Simulation summary

GaAs in F-43m, Be on Ga's site at the As core of the Frank partial of vacancy type, Burgers vector 1/3⟨111⟩, line along ⟨110⟩, fault plane (111), lowest core structure found, one defect per 16.0 Å of line by r2SCAN -> dNN(Be) at the dislocation core, q = -1 2.23 Å, Löwdin charge on Be at the dislocation core in charge state -1 1.37 e, distance of the lowest-energy site from the dislocation core centre, charge state -1 5.2 Å, percentage excess in Voronoi volume, in the pristine core, at its preferred site in charge state -1 -2.4 %
gallium(III) nitride in P63mc, No. 186, interstitial Be at the threading screw (c-type) dislocation, screw dislocation, b = [0001], line parallel to b, lowest-energy core configuration found, 1 defect per 10.4 Å of dislocation length by r2SCAN -> dNN(Be) at the dislocation core, q = 0 1.48 Å, Löwdin charge on Be at the dislocation core in charge state 0 1.59 e, distance of the lowest-energy site from the dislocation core centre, charge state 0 0.4 Å, percentage excess in Voronoi volume, in the pristine core, at its preferred site in charge state 0 0.7 %